{"compound": "formation of ring-opened SiSiSi* from cyclo[SiSiSi]* on ruthenium (101̄5)", "method": "RPBE//rev-vdW-DF2", "remark": "an adsorbate's atoms are at most weakly bonded to each other", "activation barrier from the adsorbed reactant [eV]": 0.99}